When the reaction Ru(Me-amd)(CO)2* → Ru(CO)2* + Me-amd* on Ru(10-11) (Me-amd: N,N'-dimethylacetamidinate) is calculated with rev-vdW-DF2 (remark: this method missed its lab check), the activation energy from the adsorbed reactant is 0.54 eV.